First-principles data

Compound	Symmetry	System	Method	Remark	Result
ordered Ga0.75Al0.25P	P-43m, #215	Fe(i), alloy with ordered site occupancies	DD-RSH-CAM	this charge state isn't settled	distance from the Fe atom to its nearest neighbour, P (charge +2) 2.41 Å; distance from the Fe atom to its nearest neighbour, P (charge +1) 2.39 Å; distance from the Fe atom to its nearest neighbour, Ga (charge 0) 2.51 Å
GaAl3P4	P-43m	Fe on Ga's site, an ordered alloy	HSE06	-	distance from the Fe atom to its nearest neighbour, P (charge 0) 2.37 Å; displacement of the Fe atom from the lattice site (charge 0) 0.00 Å; distance from the Fe atom to its nearest neighbour, P (charge -1) 2.39 Å; displacement of the Fe atom from the lattice site (charge -1) 0.00 Å